DFT results

Task: estimate the RPBE on rescaled PBEsol geometries result for a free-standing [110] NW (diameter 1.31 nm) of cubic CoAl (space group #221) (48 atoms/cell, cell formula Al24Co24).
Answer: Fermi-level DOS per atom 0.506 states/(eV atom)

Task: estimate the one-shot HSE06 on r2SCAN+rVV10 orbitals and geometries result for an unsupported 8-cation-layer ZrO2 (112) slab cleaved from the tetragonal P42/nmc phase (orientation given for a 3.6 × 3.6 × 5.2 Å bulk cell, top and bottom each with 2 × (O exchanged for 2 F) per 37 Å²) (remark: not checked against measurements).
Answer: surface energy γ (mean of both faces, relative to the crystal and free HF and H2O at 0 K) -0.66 J m⁻², formation energy relative to bulk monoclinic P21/c and gas-phase HF and H2O at 0 K -92.4 meV per cation, relative energy of the parent bulk polymorph, referenced to bulk monoclinic P21/c 96.6 meV per cation, substitution energy per O replaced with 2 F, relative to the clean slab, with HF as reactant and H2O as by-product (negative if exothermic) -2.609 eV and ionization energy shift with respect to the bare film (referenced to the bulk band edge, average of both faces) 3.19 eV

Task: estimate the r2SCAN+rVV10 result for Ta(NMe2)5 adsorbed on hydroxylated bixbyite Y2O3(111), with 3.1 bridging OH per nm² (non-dissociative adsorption, θ = 0.52 nm⁻²) (remark: not checked against measurements).
Answer: binding energy to the surface (negative if bound) -1.21 eV

Q: What does PBE0-D3(BJ) give for the gas-phase reaction SnH3(OEt) → SnH2 + EtOH (remark: not checked against measurements)?
A: The ΔH(298 K) of reaction is 92.9 kJ mol⁻¹ and the reaction entropy change at 298 K, 1 bar is 150 J/(mol K).

Task: estimate the CCSD(T)//ωB97X-D3(BJ) result for the gas-phase dissociative electron attachment e⁻ + MeNH2 → NHMe⁻ + H (parent molecule: methylamine) (remark: not checked against measurements).
Answer: 0 K thermochemical threshold energy 3.77 eV

Task: estimate the DFT-LDA result for wurtzite-phase AlN in which 4.17% of the anions are replaced by carbon and 4.17% by oxygen (unstrained Al48C2N44O2 supercell) (remark: not checked against measurements).
Answer: cell length a 3.096 Å and c lattice parameter 4.949 Å

Task: estimate the r2SCAN meta-GGA result for hydrogen trapped by the tantalum vacancy in hexagonal TaN (space group #187) (H coordinated by 2 Ta and 4 N, vacancy formation energy included, H referenced to H2 gas and removed Ta to elemental Ta) (remark: not checked against measurements).
Answer: solution energy without ZPE correction 3.28 eV and ZPE-corrected solution energy 3.41 eV

Q: What does r2SCAN+rVV10 give for the reaction BuSH → C4H9S* + H* (by C-H scission; BuSH = butanethiol) on bare Rh(111) slab (A = 0.99 nm² per cell) (remark: this method missed its lab check on barriers; a lower path may exist; r2SCAN+rVV10's magnetism here may be an artefact)?
A: The surface reaction barrier starting from the adsorbed state is 0.71 eV and the transition-state energy relative to the separated reactants is -1.25 eV.